First-principles data

Crystal & Symmetry & Case & Method & Remark & Result \\
\hline
NbNi17 & P-6m2 & far pair & DFT-r2SCAN & - & electronic density of states near the Fermi level (within about 0.4 eV) 1.280 states/eV per atom; spin polarization around the Fermi energy -68.83 %; net spin magnetic moment per cell 17.68 μ_B; largest local spin magnetic moment μ_spin 0.719 μ_B \\
C5 Hf6 O1 & C2/m & neutral carbon vacancy (V_C) (site 2 of 3), 36-atom supercell & DFT-PBEsol & - & electronic density of states near the Fermi level (within about 0.4 eV) 0.209 states/eV per atom \\
Hf3Ti2C5 & Immm & - & MVS & - & electronic density of states near the Fermi level (within about 0.4 eV) 0.125 states/eV per atom \\
Hf6CN2 & P-31m & neutral C interstitial, 27-atom cell & DFT-PBEsol & - & electronic density of states near the Fermi level (within about 0.4 eV) 0.555 states/eV per atom \\
4H hexagonal silver & - & substitutional lutetium (Lu_Ag) (site 2 of 2), 1-in-36 replacement & WC & doubtful & electronic density of states near the Fermi level (within about 0.4 eV) 0.281 states/eV per atom \\
Ni-Au compound NiAu₂ & I4/mmm & - & DFT-r2SCAN & - & electronic density of states near the Fermi level (within about 0.4 eV) 1.147 states/eV per atom \\
Y2PdAg & Fm-3m & - & AM05 & - & electronic density of states near the Fermi level (within about 0.4 eV) 0.737 states/eV per atom \\
C1 N2 Nb2 Zr1 & P-3m1 & - & DFT-r2SCAN & - & electronic density of states near the Fermi level (within about 0.4 eV) 0.372 states/eV per atom \\
Ti5C3P2 & R-3m & O substituting for C (site 1 of 2), 1 in 12 & DFT-r2SCAN & - & electronic density of states near the Fermi level (within about 0.4 eV) 0.375 states/eV per atom \\
In2 La6 N1 O1 & Fm-3m & neutral carbon interstitial (Cᵢ), 40-atom supercell & DFT (LDA) & - & electronic density of states near the Fermi level (within about 0.4 eV) 0.588 states/eV per atom \\
Ni-Zn-Ga compound Ni₆ZnGa₈ & R-3 & neutral gallium self-interstitial (Gaᵢ), 30-atom supercell & DFT-HSE06 & - & electronic density of states near the Fermi level (within about 0.4 eV) 0.215 states/eV per atom \\
As1 La2 Te1 & R-3m & neutral tellurium on the arsenic site (Te_As), 28-atom supercell & HSE12 & - & electronic density of states near the Fermi level (within about 0.4 eV) 0.320 states/eV per atom \\
manganese cobalt tungsten germanide (Mn₁₂Co₁₂WGe₁₁) & P-62m & - & DFT-PBEsol & - & electronic density of states near the Fermi level (within about 0.4 eV) 0.841 states/eV per atom; spin polarization around the Fermi energy -13.71 %; largest local spin magnetic moment μ_spin 2.527 μ_B \\
chromium nickel molybdenum boride (CrNi₃Mo₄B₄) & Aem2 & - & HISS & - & electronic density of states near the Fermi level (within about 0.4 eV) 0.397 states/eV per atom \\
Ca-Ag-In compound Ca₂AgIn₈ & P4/mmm & neutral indium self-interstitial (Inᵢ), 44-atom supercell & DFT-HSE06 & - & electronic density of states near the Fermi level (within about 0.4 eV) 0.348 states/eV per atom \\
Ti-Ir-Rh-In compound TiIrRhIn & I-4m2 & scandium substituting for titanium (Sc_Ti), 1-in-8 replacement & DFT (LDA) & - & electronic density of states near the Fermi level (within about 0.4 eV) 0.344 states/eV per atom \\
pyrite-type iridium oxide & - & selenium substituting for iridium (Se_Ir), 25% Se doping & r²SCAN+rVV10 & - & electronic density of states near the Fermi level (within about 0.4 eV) 0.515 states/eV per atom \\
L12 Ni3Fe & Pm-3m & Mg substituting for Ni, 1 in 24 & DFT-HSE06 & - & electronic density of states near the Fermi level (within about 0.4 eV) 0.216 states/eV per atom; spin polarization around the Fermi energy 2.37 %; largest local spin magnetic moment μ_spin 3.508 μ_B \\
B2 VRu & - & - & DFT-HSE06 & - & electronic density of states near the Fermi level (within about 0.4 eV) 1.175 states/eV per atom \\
BaMg2Au4Zn & R-3m & Al substituting for Mg, 25% Al & DFT-r2SCAN & - & electronic density of states near the Fermi level (within about 0.4 eV) 0.364 states/eV per atom \\
In1 Sb2 Te4 & - & neutral indium vacancy (V_In) in a sheet, 28-atom supercell & DFT-HSE06 & - & electronic density of states near the Fermi level (within about 0.4 eV) 0.234 states/eV per atom \\
Co-Ni compound CoNi₅ & Amm2 & aluminum substituting for nickel (Al_Ni) (site 5 of 5), 1-in-30 replacement & DFT-PBEsol & - & electronic density of states near the Fermi level (within about 0.4 eV) 1.357 states/eV per atom; spin polarization around the Fermi energy -67.92 %; largest local spin magnetic moment μ_spin 1.787 μ_B \\
L10 NiPt & - & arsenic substituting for platinum (As_Pt), 1-in-16 replacement & DFT-PBEsol & - & electronic density of states near the Fermi level (within about 0.4 eV) 1.502 states/eV per atom; spin polarization around the Fermi energy -29.51 %; net spin magnetic moment per cell 13.27 μ_B; largest local spin magnetic moment μ_spin 0.643 μ_B \\
Y-Ni-Al compound Y₃NiAl₃ & P-1 & - & optB88-vdW & - & electronic density of states near the Fermi level (within about 0.4 eV) 0.919 states/eV per atom \\